Computed values

Compound	Space group	Functional	Bulk elastic modulus [GPa]
La3Ni2Rh2As4	#164	DFT (r2SCAN)	111